Computed values

## Ag adatom on Ag(110)
transition-state theory on r²SCAN+rVV10 results
remark: this method missed its lab check on barriers
site-to-site jump frequency per path along the second-easiest direction at 25 °C: 7.7e-07 s⁻¹
site-to-site jump frequency per path along the second-easiest direction at 100 °C: 0.0040 s⁻¹
site-to-site jump frequency per path along the second-easiest direction at 250 °C: 70 s⁻¹
site-to-site jump frequency per path along the second-easiest direction at 400 °C: 16000 s⁻¹